Calculated properties

RbNaBeI4 [P21/m] was studied in r2SCAN+rVV10, where its calculated band gap equals 4.4 eV. Within r2SCAN+rVV10, monoclinic C₂₀H₈S₂ [P2₁/c] is found to have a calculated band gap of 2.0 eV.